At the r2SCAN level, Zn₂MgSe₃(0 1 0) surface in #44 (12.2 Å film) shows a computed minimum direct band gap of 2.553 eV.